CoSi2 (space group Fm-3m), cleavage through a sheet of interstitial O in the (111) plane, fluorite-type structure, 2.05 O per nm² or 1 per 4 primitive cells of the plane, neutral cell, cut between atomic planes 1.53 Å apart, with Si outermost on both sides; RPBE on rescaled r²SCAN geometries (remark: not checked against measurements); relaxed ΔW_sep per O atom (bulk-to-surface E_seg, negative if embrittling) -1.62 eV; change in relaxed work of separation ΔW_sep/W_sep,0 relative to the pure crystal -19.6 %; relaxed cleavage energy (sum over both faces) 2.11 J m⁻²